First-principles data

- cubic OsAl (space group Pm-3m, No. 221), Sc dissolved, rich limits from the elemental reference phases or the onset of spontaneous vacancy formation, neglecting secondary compound phases: optB86b-vdW on r²SCAN geometries (remark: the same calculation in r2SCAN missed its lab check; this route is in doubt) equilibrium activation energy for diffusion by the Os vacancy mechanism, relative to its most stable site (Os-rich limit) 4.71 eV, equilibrium activation energy for diffusion by the Al vacancy mechanism, relative to its most stable site (Os-rich limit) 5.81 eV, equilibrium activation energy for diffusion by the Os vacancy mechanism, relative to its most stable site (Al-rich limit) 3.25 eV, equilibrium activation energy for diffusion by the Al vacancy mechanism, relative to its most stable site (Al-rich limit) 7.29 eV